| formula | space group | system | theory | remark | result |
|---|---|---|---|---|---|
| gas-phase reaction HfCp2(OiPr)2 → HfCp2(OH)(OiPr) + propene | - | - | transition-state theory on ωB97M(2)//PBE0-D3(BJ) | not checked against measurements | log10 of the high-pressure-limit rate constant in s⁻¹ at 200 °C -15.4; log10 of the high-pressure-limit rate constant in s⁻¹ at 300 °C -10.3; log10 of the high-pressure-limit rate constant in s⁻¹ at 400 °C -6.6 |
| gaseous RhCl(CO)3⁺ | - | doublet, cation of: tricarbonylchlororhodium | ωB97X-D3(BJ) | - | Hirshfeld spin density on each carbonyl ligand 0.01 |
| iridium (Ir) | Fm3̄m | I at a vacancy trap site, vacancies in equilibrium, under 1 bar each of HI and H2, if no compound forms | PBEsol on rescaled r2SCAN geometries | not checked against measurements | log₁₀ solubility of I (I/host atomic ratio) at 100 °C -62.7; log₁₀ solubility of I (I/host atomic ratio) at 400 °C -36.9; log₁₀ solubility of I (I/host atomic ratio) at 800 °C -24.9 |
| wurtzite Al0.67Sc0.33N with La on 8.33% of the cation sites | - | (0001) film at +3% biaxial strain, one quasi-random Al28Sc16La4N48 cell, single domain | DFT (r2SCAN) | not checked against measurements | elastic stiffness C11 231 GPa; elastic stiffness C12 117 GPa; elastic stiffness C13 120 GPa; elastic stiffness C33 161 GPa; elastic stiffness C44 98 GPa |
| cobalt monosilicide (CoSi) | P2₁3 | C bound to the Co vacancy, C next to 2 Co and 4 Si, including the vacancy's formation, C taken from CH4 with release of H2, removed Co referred to the pure element | r2SCAN+rVV10 on rescaled r2SCAN geometries | not checked against measurements | energy of solution ΔE_sol (ZPE not included) 6.23 eV; energy of dissolution (r2SCAN ZPVE included) 5.66 eV |
| polar orthorhombic (Pca21) HfO₂ with Ce on 6.25% of the cation sites | - | (111) film at +1% biaxial strain, one quasi-random Hf30Ce2O64 cell, uniform polarization reversal with the polar and spacer layers swapping roles | r2SCAN+rVV10 | not checked against measurements | relative energy of the reversed state (initial state = 0, dopants not redistributed) 0.0 meV per formula unit; P_s = ΔP/2 along the c axis 49.4 μC/cm²; spontaneous polarisation normal to the film surface, P_s,⊥ 28.5 μC/cm² |
| an extra Al atom in amorphous Na2Si2O5 | - | charge 0, mean over cells' lowest sites | DD-PBE0 on r2SCAN geometries | not checked against measurements; a learned potential made the glass; charge or spin leaves the guest in some cells | incorporation energy relative to an isolated Al atom -2.74 eV |
| amorphous Si3N4 with 4.3 NH2 and 4.3 NH per nm², carrying the product of Mo(CO)6 → Mo(CO)5* + CO | - | H2 adsorbed, 1.16 nm² cell, gas at 10 Pa | transition-state theory on r2SCAN+rVV10 | not checked against measurements; one patch of a glass that a learned potential made; the slab has a lower form | base-10 logarithm of the equilibrium fractional coverage of the intact adsorbate at 250 °C, without reactions -7.6 |
| chlorine substituting for oxygen in amorphous InGaZnO₄ with a low density of 5.24 g/cm³ | - | at an O site originally bonded to Ga at 1.82 Å, Ga at 1.89 Å, Zn at 2.03 Å | DFT (r2SCAN) | a learned potential made the glass; not checked against measurements; one site in one model | transition level (+/−) below E_c -0.53 eV |
| hydroxylated monoclinic HfO₂(1̄11) surface (2.3 terminal OH/nm², 2.3 bridging OH/nm²) | - | F atom (bonded to W; F-W 1.84 Å; one of 2 alike) of intact adsorbed WF6, coverage 0.76 per nm² | HSE06 ΔSCF on r2SCAN+rVV10 geometries | not checked against measurements | F 1s binding energy shift relative to F bonded to W in gas-phase WF₆ -3.06 eV |
| OSG (SiCOH) with a Si-CH₂-Si to Si-O-Si ratio of 1:3 (Si₃₂C₁₆O₄₈H₃₂ cell) | - | reaction Si-C + H2 → Si-H + H-C of one molecule with one Si-C bond, at one 1.88 Å bond picked for a low transition state, with the attacked Si bonded to 1 O and 3 C, and the leaving C to 2 H and 2 Si at angles of 107°, 108° and 117° to the bond, at the transition state | r2SCAN+rVV10 | the glass is a bond-switching model; other bonds change too | imaginary wavenumber ν̃‡ with the spectator glass atoms fixed 1057 cm^-1; Si–C distance (attacked atom to leaving atom) 2.25 angstrom; internuclear distance r between the target silicon and the molecule's hydrogen atom that attacks it 1.65 angstrom; H–H separation between the attacking and transferring atoms of the molecule 1.16 angstrom; distance between the leaving C and the transferred H 1.34 angstrom |
| polar orthorhombic (Pca21) HfO2 with La on 6.25% of the cation sites, Sc on 6.25% of the cation sites and compensating vacancies on 3.12% of the O sites | - | stress-free, one quasi-random Hf28La2Sc2O62 cell | hybrid DFT (HSE06) | - | mean strain-clamped static permittivity, electronic plus ionic 22.0; long-axis (a) static dielectric constant, strain-clamped 19.8; κ along b (static, fixed strain) 22.2; static dielectric tensor component ε_33 at fixed strain, with 3 along the polar axis c 24.1 |